DFT results

orthorhombic NbW2Mo3(010) surface (Cmmm), 4.7 Å film by GGA-PBEsol → surface energy 4.19 J/m2
Sn2HgBi2 (P-1), (100) surface, 13.2 Å film by SCAN+rVV10 (remark: doubtful: it includes the strain energy of another functional's geometry) → surface energy 0.57 J/m2
tetragonal Mg4PtCu(100) surface (I422), 6.4 Å film by optB88-vdW (remark: doubtful: it includes the strain energy of another functional's geometry) → surface energy 1.12 J/m2
Ir2Ni5Ga (Fmmm), (110) surface, 10.4 Å film by vdW-DF2 (remark: doubtful: it includes the strain energy of another functional's geometry) → surface energy 1.13 J/m2